Simulation summary

HSE06-D3(BJ)//r2SCAN+rVV10 predicts that the reaction O-H* + O-AlMe(OiPr)* → (O)2Al(OiPr)* + CH4 (later ligand exchange; following O-H* + AlMe2(OiPr) → O-AlMe(OiPr)* + CH4; the grafted Al is bonded to one O and one OH of the surface) on hydroxylated alpha-Al2O3 (0001) surface with 15.3 bridging OH groups per square nanometre (cell cross-section 1.37 nm² parallel to the surface) (remark: not checked against measurements) has a net reaction energy to the desorbed, separated products of -0.48 eV, a ΔE_rxn (adsorbed products, before desorption) of -0.71 eV and a desorption energy of the volatile product of 0.23 eV.